Calculated properties

With DD-r2SCAN, we obtain for S on O's site in monoclinic ZrO2 (P21/c) (on the O site with 3 Zr neighbours at a mean 2.09 Å, net spin 0 μB at charge +2 and 1 μB at charge +1) (remark: it has rearranged away from the named sites; one charge is never the lowest (negative U)) an E(2+/+) - E_VBM of 2.99 eV and an E_CBM - E(2+/+) of 3.02 eV.
Calculations on the As interstitial in zincblende gallium(III) antimonide (#216) with DD-RSH-CAM (remark: an unsure finite-size correction; a lower state may be missing; spin-orbit coupling matters here, and is left out; a charge may not be stable; this method missed its lab check) yield an E(+/0) - E_VBM of 0.45 eV, an E_CBM - E(+/0) of 0.56 eV, an E(0/−) - E_VBM of 0.49 eV and an E_CBM - E(0/−) of 0.52 eV.
Calculations on H_ad–Nb_W complex, free-standing 2H-phase WSe2 single layer with r2SCAN+rVV10 (remark: the same atoms are lower as another defect; such values missed their lab check) yield an E(0/−) - E_VBM of 1.82 eV, an E_CBM - E(0/−) of -0.11 eV and an ε(0/-1) − E_vac of -3.53 eV.
Calculations on a defect pair of a substitutional Si dopant and a vacancy in cubic diamond (carbon) (in its lowest form at each charge) with r2SCAN yield an E(−/2−) - E_VBM of 1.91 eV, a linear pressure coefficient of ε(-1/-2) − E_VBM of 0 meV/GPa and a d[E_C − ε(-1/-2)]/dP of 5 meV/GPa.
Calculations on interstitial H in In4AsP3 (P-43m) (an ordered alloy) with G0W0@r2SCAN + r2SCAN+rVV10 relaxation energies (remark: a charge may not be stable; a lower state may be missing; not converged with the cell's size; not checked against measurements) yield an E(+/−) - E_VBM of 1.11 eV.
Calculations on the Ti interstitial in α-quartz germanium(IV) oxide with G0W0@r2SCAN + r2SCAN relaxation energies (remark: a lower state may be missing; less sure for a partly filled d or f shell; a charge may not be stable; the host's gap may be too narrow; not converged with the cell's size; not checked against measurements) yield an E(2+/+) - E_VBM of 4.30 eV and an E(+/0) - E_VBM of 4.29 eV.
With dielectric-dependent range-separated hybrid r2SCAN, we obtain for substitutional defect Rh_Mo in an unsupported 2H-MoSe2 sheet one monolayer thick (remark: the defect holds the carrier little better than the perfect sheet does; such values missed their lab check) an E(−/2−) - E_VBM of 2.55 eV, an E_CBM - E(−/2−) of -0.12 eV and an ε(-1/-2) − E_vac of -3.43 eV.
With dielectric-dependent range-separated hybrid r2SCAN, we obtain for Cl on S's site beside a vacancy of S across the layer in free-standing monolayer 2H-MoS2 (remark: such values missed their lab check) an E(+/0) - E_VBM of 1.07 eV, an E_CBM - E(+/0) of 1.68 eV, an ε(+1/0) − E_vac of -5.59 eV, an E(0/−) - E_VBM of 2.13 eV, an E_CBM - E(0/−) of 0.62 eV and an ε(0/-1) − E_vac of -4.52 eV.
With r2SCAN+rVV10, we obtain for Nb on Hf's site beside a vacancy of S in free-standing monolayer 1T-HfS2 (remark: such values missed their lab check) an E(2+/+) - E_VBM of 0.74 eV, an E_CBM - E(2+/+) of 0.88 eV, an ε(+2/+1) − E_vac of -5.96 eV, an E(+/0) - E_VBM of 1.20 eV, an E_CBM - E(+/0) of 0.43 eV and an ε(+1/0) − E_vac of -5.51 eV.
Calculations on C on O's site in hexagonal La2O3 (P-3m1) (on the 1a site with 6 La + 6 O neighbours at a mean 2.94 Å) with HSE06 (remark: r2SCAN misplaces the host's 4f levels; an unsure finite-size correction; the host's gap may be too narrow) yield an E(6+/4+) - E_VBM of 2.27 eV and an E_CBM - E(6+/4+) of 3.00 eV.
Calculations on a Mo-for-Ti substitution in rutile (titanium(IV) oxide) with G0W0@r2SCAN + r2SCAN relaxation energies (remark: less sure for a partly filled d or f shell; the host's gap is unsure; not converged with the cell's size; not checked against measurements) yield an E(2+/+) - E_VBM of 2.15 eV.
Calculations on a defect pair of an As-for-Si substitution and a F-for-C substitution in 4H-carborundum (#186) (in its lowest form at each charge) with DD-r2SCAN (remark: not checked against measurements) yield an E(2+/+) - E_VBM of 2.06 eV, a linear pressure coefficient of ε(+2/+1) − E_VBM of 10 meV/GPa and a d[E_C − ε(+2/+1)]/dP of -7 meV/GPa.
Calculations on Se_In defect in a free-standing InSe monolayer with HSE06 (remark: such values missed their lab check) yield an E(−/2−) - E_VBM of 2.80 eV, an E_CBM - E(−/2−) of -0.53 eV and an ε(-1/-2) − E_vac of -3.63 eV.
With r2SCAN with HSE06 band edges + a hydrogenic model with r2SCAN's band mass, we obtain for a Si-for-Al substitution in ordered In0.125Al0.875N (#8) (an ordered alloy, on the 4b site with 4 N neighbours at a mean 1.89 Å) (remark: the host's gap may be too narrow; this method missed its lab check) an E(+/0) - E_VBM of 4.48 eV and an E_CBM - E(+/0) of 0.05 eV.
With DD-RSH-CAM, we obtain for the Fe interstitial in wurtzite indium mononitride (remark: an unsure finite-size correction; a lower state may be missing; less sure for a partly filled d or f shell; a charge may not be stable; this method missed its lab check) an E(3+/2+) - E_VBM of 0.25 eV and an E_CBM - E(3+/2+) of 0.43 eV.
Calculations on a Mn-for-In substitution in bixbyite diindium trioxide (#206) (on the 24d site with 6 O neighbours at a mean 2.19 Å) with r2SCAN with HSE06 band edges (remark: less sure for a partly filled d or f shell; the carriers may be the host's own; a charge may not be stable; the host's gap may be too narrow; this method missed its lab check) yield an E(2+/+) - E_VBM of 0.48 eV and an E_CBM - E(2+/+) of 2.12 eV.
Calculations on a Re-for-Si substitution in α-quartz silicon(IV) oxide (net spin 1 μB at charge +2 and 2 μB at charge +1) with DD-r2SCAN yield an E(2+/+) - E_VBM of 2.71 eV and an E_CBM - E(2+/+) of 7.87 eV.
Calculations on an additional In atom in organosilicate glass (SiCOH) containing one CH3 group for every three Si (mean over cells' lowest sites) with r2SCAN (remark: not checked against measurements; the glass is a bond-switching model) yield an E(+/0) - E_VBM of 4.47 eV.
With G0W0@r2SCAN + r2SCAN relaxation energies, we obtain for Pd on Hf's site in HfO2 (Pca21) (remark: less sure for a partly filled d or f shell; a charge may not be stable; the carriers may be the host's own; the host's gap may be too narrow; not converged with the cell's size; not checked against measurements) an E(2+/+) - E_VBM of 0.14 eV.
With DD-r2SCAN, we obtain for the C interstitial in β-trisilicon tetranitride (in its lowest form at each charge) (remark: not checked against measurements) an E(0/−) - E_VBM of 3.09 eV, a linear pressure coefficient of ε(0/-1) − E_VBM of -2 meV/GPa and a d[E_C − ε(0/-1)]/dP of 16 meV/GPa.
Calculations on Ge on Si's site next to a vacancy of Si in diamond cubic Si (Fd-3m) (net spin 1 μB at charge -1 and 0 μB at charge -2, in a metastable form at charge -1) with r2SCAN (remark: one charge would lose its carrier to a band; this method missed its lab check) yield an E(−/2−) - E_VBM of 0.78 eV and an E_CBM - E(−/2−) of 0.00 eV.
With HSE06, we obtain for interstitial Al in rhombohedral Bi2Te3 (R-3m) (remark: a lower state may be missing; spin-orbit coupling matters here, and is left out; this method missed its lab check) an E(3+/+) - E_VBM of 0.52 eV and an E_CBM - E(3+/+) of 0.31 eV.
With r2SCAN with HSE06 band edges, we obtain for the Ar interstitial in LiNbO3-type lithium metatantalate (remark: the carriers may be the host's own; a lower state may be missing; the guest may have taken a host atom's site; the host's gap is unsure; the carriers probably lie mostly on the host's atoms) an E(3+/2+) - E_VBM of 1.42 eV, an E_CBM - E(3+/2+) of 4.02 eV, an E(2+/0) - E_VBM of 1.69 eV and an E_CBM - E(2+/0) of 3.75 eV.
With HSE06, we obtain for interstitial P in rhombohedral YOF (R-3m) (remark: a lower state may be missing; the host's gap may be too narrow; this method missed its lab check) an E(3+/+) - E_VBM of 3.60 eV, an E_CBM - E(3+/+) of 3.03 eV, an E(+/−) - E_VBM of 4.01 eV, an E_CBM - E(+/−) of 2.62 eV, an E(−/3−) - E_VBM of 4.80 eV and an E_CBM - E(−/3−) of 1.83 eV.
With DD-RSH-CAM, we obtain for a Sb-for-Ga substitution in monoclinic gallium sesquioxide (on the 4i site with 6 O neighbours at a mean 2.00 Å) (remark: the host's gap may be too wide) an E(2+/0) - E_VBM of 4.79 eV and an E_CBM - E(2+/0) of 0.95 eV.
Calculations on a Be-for-Al substitution in ordered Sc0.125Al0.875N (#8) (an ordered alloy, on the 2a site with 4 N neighbours at a mean 1.91 Å) with DD-RSH-CAM (remark: this method missed its lab check) yield an E(0/−) - E_VBM of 2.06 eV and an E_CBM - E(0/−) of 3.95 eV.
Calculations on a B-for-Al substitution in yttrium aluminum nitride (YAl3N4) (#8) (an ordered alloy, on the 2a site with 4 N neighbours at a mean 1.92 Å) with r2SCAN with HSE06 band edges + a polaron self-interaction correction (remark: the host's gap may be too narrow) yield an E(+/0) - E_VBM of 0.82 eV and an E_CBM - E(+/0) of 2.89 eV.
With HSE06, we obtain for a P-for-Zr substitution in zircon-type ZrSiO4 (remark: the host's gap may be too narrow; this method missed its lab check) an E(+/−) - E_VBM of 2.73 eV and an E_CBM - E(+/−) of 3.72 eV.
With r2SCAN, we obtain for lanthanum interstitial in amorphous SiBCN with 8% hydrogen (mean over cells' lowest sites) (remark: not checked against measurements; the glass is a bond-switching model; the guest binds to a flaw of the glass in some cells; a charge between them is left out, as it didn't stay on the guest) an E(3+/+) - E_VBM of 0.53 eV.
Calculations on a Fe-for-B substitution in h-boron nitride (#194) with r2SCAN+rVV10 with HSE06 band edges (remark: less sure for a partly filled d or f shell; a charge may not be stable; an unsure finite-size correction; the host's gap may be too narrow; this method missed its lab check) yield an E(2+/+) - E_VBM of 0.05 eV and an E_CBM - E(2+/+) of 5.46 eV.
With r2SCAN with HSE06 band edges, we obtain for the Ta interstitial in zincblende aluminum monophosphide (#216) (remark: a lower state may be missing; spin-orbit coupling matters here, and is left out; less sure for a partly filled d or f shell) an E(2+/+) - E_VBM of 1.32 eV, an E_CBM - E(2+/+) of 0.96 eV, an E(+/0) - E_VBM of 1.83 eV and an E_CBM - E(+/0) of 0.45 eV.
Calculations on the Ru interstitial in cubic gallium monoarsenide (in its lowest form at each charge) with DD-r2SCAN yield an E(+/0) - E_VBM of 0.53 eV, a linear pressure coefficient of ε(+1/0) − E_VBM of 13 meV/GPa and a d[E_C − ε(+1/0)]/dP of 101 meV/GPa.